DFT results

[r2SCAN + spin-orbit coupling] LaMgFe4 (space group F-43m): total spin magnetisation (μ₀M_spin) = 1.11 T
[r2SCAN + spin-orbit coupling] Cr4ZnSe8 (space group F-43m): total spin magnetisation (μ₀M_spin) = 0.43 T
[r2SCAN + spin-orbit coupling] B2 RuV: total spin magnetisation (μ₀M_spin) = 0.36 T
[r2SCAN + spin-orbit coupling] MoFeSb (space group F-43m): total spin magnetisation (μ₀M_spin) = 0.22 T
[r2SCAN + spin-orbit coupling] ZnRhCoFe (space group F-43m): total spin magnetisation (μ₀M_spin) = 1.13 T
[r2SCAN + spin-orbit coupling] GaCr4Te8 (space group F-43m): total spin magnetisation (μ₀M_spin) = 0.37 T
[r2SCAN + spin-orbit coupling] CrMg6S8 (space group Fm-3m): total spin magnetisation (μ₀M_spin) = 0.10 T
[r2SCAN + spin-orbit coupling] CoMn2Ti3 (space group P4/mmm): total spin magnetisation (μ₀M_spin) = 0.09 T
[r2SCAN + spin-orbit coupling] EuThF6 (space group Cmme): total spin magnetisation (μ₀M_spin) = 0.62 T
[r2SCAN + spin-orbit coupling] Fe4YAs2 (space group P4_2/mnm): total spin magnetisation (μ₀M_spin) = 1.15 T
[r2SCAN + spin-orbit coupling] GaTaCo2 (space group Fm-3m): total spin magnetisation (μ₀M_spin) = 0.45 T
[r2SCAN + spin-orbit coupling] AlCo2Ti3 (space group P4/mmm): total spin magnetisation (μ₀M_spin) = 0.38 T
[r2SCAN + spin-orbit coupling] spinel Cr2CuTe4: total spin magnetisation (μ₀M_spin) = 0.37 T; vs measured: saturation moment per atom = 0.704 μB (normal spinel)
[r2SCAN + spin-orbit coupling] A15 trivanadium silicide: total spin magnetisation (μ₀M_spin) = 0.17 T
[r2SCAN + spin-orbit coupling] RuNiY2 (space group Fm-3m): total spin magnetisation (μ₀M_spin) = 0.05 T
[r2SCAN + spin-orbit coupling] K4EuP2S8 (space group Ibam): total spin magnetisation (μ₀M_spin) = 0.21 T
[r2SCAN + spin-orbit coupling] full-Heusler MnRh2Sb (space group Fm-3m): total spin magnetisation (μ₀M_spin) = 1.05 T
[r2SCAN + spin-orbit coupling] Ti2Fe4GaAl (space group P4/mmm): total spin magnetisation (μ₀M_spin) = 0.26 T
[r2SCAN + spin-orbit coupling] VCs3OF5 (space group I4mm): total spin magnetisation (μ₀M_spin) = 0.06 T
[r2SCAN + spin-orbit coupling] CrRb3F6 (space group Fm-3m): total spin magnetisation (μ₀M_spin) = 0.19 T
[r2SCAN + spin-orbit coupling] AlRhVTi (space group F-43m): total spin magnetisation (μ₀M_spin) = 0.60 T
[r2SCAN + spin-orbit coupling] Ni5GaSe8 (space group F-43m): total spin magnetisation (μ₀M_spin) = 0.13 T
[r2SCAN + spin-orbit coupling] VCrY2O8 (space group F222): total spin magnetisation (μ₀M_spin) = 0.07 T
[r2SCAN + spin-orbit coupling] thiospinel magnesium thiochromite: total spin magnetisation (μ₀M_spin) = 0.53 T
[r2SCAN + spin-orbit coupling] Mn3Co4As (space group I4/mmm): total spin magnetisation (μ₀M_spin) = 1.76 T
[r2SCAN + spin-orbit coupling] RuMn2Ti3 (space group P4/mmm): total spin magnetisation (μ₀M_spin) = 0.23 T
[r2SCAN + spin-orbit coupling] Al2Ni5Fe (space group Pbam): total spin magnetisation (μ₀M_spin) = 0.53 T
[r2SCAN + spin-orbit coupling] Zn5Mn (space group P4/mmm): total spin magnetisation (μ₀M_spin) = 0.47 T
[r2SCAN + spin-orbit coupling] Al2MnSc8 (space group Immm): total spin magnetisation (μ₀M_spin) = 0.09 T
[r2SCAN + spin-orbit coupling] Ga4Mn2Ti (space group I4/mmm): total spin magnetisation (μ₀M_spin) = 0.56 T
[r2SCAN + spin-orbit coupling] Au2MnAl (space group Fm-3m): total spin magnetisation (μ₀M_spin) = 0.75 T; vs measured: saturation magnetisation = 0.406 T (0 K)
[r2SCAN + spin-orbit coupling] BiFe6Sc12 (space group Im-3): total spin magnetisation (μ₀M_spin) = 0.22 T